silicon, boron on a lattice site neighboring gallium on a lattice site (B_Si–Ga_Si), charge -1, spin 1/2, about C3v symmetry, nucleus: Si with 3 Si at 2.34 to 2.37 Å and 1 Ga at 2.43 Å, 3.96 Å from the atom with the most spin, mean of 3 alike
functional: DD-PBE0 on HSE06 geometries
remark: probably depends on the cell's size
Voronoi spin population of the atom: 0.018 electrons